DFT results

formula & symmetry & functional & shear modulus (Hill average) [GPa] & Young's modulus (Hill average) [GPa] & Poisson's ratio (Hill average) & longitudinal speed of sound in a polycrystal [km/s] & transverse speed of sound in a polycrystal [km/s] & elastic Debye temperature [K] \\
\hline
C1 N2 Zr3 & C2/m, No. 12 & PET-OMat-S (machine-learned potential) & 150.4 & 371.7 & 0.236 & 7.894 & 4.643 & 661.1 \\